Calculated properties

Compound, Symmetry, Case, Theory, Result
Al2As3Ga2Sb, "Amm2, #38", "neutral As-on-Sb antisite defect (As_Sb), 48-atom cell", DFT-PBEsol, average outward displacement of the defect's nearest neighbors -0.139 Å; maximum atomic displacement in the host lattice 0.153 Å
TaN, -, "(10-10) film, about 8 Å thick, with Hf for the outermost Ta", DFT-PBE, E_vac − E_F 3.76 eV
CoFe5, "Cmmm, #65", "(010)-oriented surface, 12.0 Å film", DFT-PBEsol, E_vac − E_F 4.95 eV
Se4TaW, "P-6m2, #187", "substitutional P impurity at the Se site (P_Se) (next to 3 W), 1 in 16", PBE+D3(BJ), density of states within about 0.4 eV of the Fermi energy 0.472 states/eV per atom